{"compound": "3-atom Mo cluster on Si(100)-(2×1):F with one F on each dimer atom", "system": "most stable structure found, including reactions with the surface", "method": "r²SCAN+rVV10", "remark": "this method missed its lab check; an atom lies within the surface; includes the cost of raising sunken adatoms to the surface; it reacts with the surface, and a lower structure may well be missing", "per-atom dissociation energy of the supported cluster into isolated adatoms [eV]": 0.95}